RPBE-D3//r2SCAN+rVV10 gives BMe3 adsorbed on fluorinated monoclinic HfO2(-111), with 18.3 F per nm² (coverage 0.76 per nm², intact) (remark: not checked against measurements; the surface is metastable, as it has a lower form) an adsorption energy E_ads (negative = exothermic) of -0.33 eV. r2SCAN+rVV10 gives NH adsorbed on the α-cristobalite SiO2 (101) surface with 2.4 OSiMe3 nm⁻² and 2.4 OH nm⁻² (coverage 0.61 per nm², intact) (remark: not checked against measurements; one of several forms of this termination; at best metastable, as a reacted form is lower in r2SCAN+rVV10) an adsorption energy E_ads (negative = exothermic) of -0.44 eV. HSE06-D3//r2SCAN+rVV10 predicts that HF adsorbed on H-terminated Si(111), with one H on each top Si atom (coverage 0.87 per nm², intact) (remark: not checked against measurements) has an adsorption energy E_ads (negative = exothermic) of -0.13 eV. rev-vdW-DF2//r2SCAN+rVV10 gives SiH2(NMe2)2 adsorbed on amorphous Al2O3 with 7.2 OH per nm² (coverage 0.90 per nm², intact) (remark: not checked against measurements; one small patch, and a learned potential made the glass; the surface is metastable, as it has a lower form) an adsorption energy E_ads (negative = exothermic) of -1.24 eV. optB88-vdW//rev-vdW-DF2 predicts that CH3C(CH2)CH3 adsorbed on Ru(0001) (remark: the same calculation in rev-vdW-DF2 missed its lab check) has an E_ads (negative if bound) of -1.35 eV and an E_f (vs. CH4(g), H2(g)) of 1.92 eV. rev-vdW-DF2 gives BH3 on the 0.25 ML fcc-O (2×2) precovered Ir(111) surface (coverage 0.98 per nm², intact) (remark: not checked against measurements; counts from the monomer, though the vapour can be largely dimers; at best metastable, as a reacted form is lower in r2SCAN+rVV10) an adsorption energy E_ads (negative = exothermic) of -1.61 eV.